First-principles data

compound  space group  theory  unit-cell parameter a [Å]  lattice constant c [Å]  density [g/cm³]  average nearest-neighbor distance ⟨dNN⟩ [Å]
Ir4PtAl5  No. 123  DFT (r2SCAN)  2.937  15.83  13.36  2.600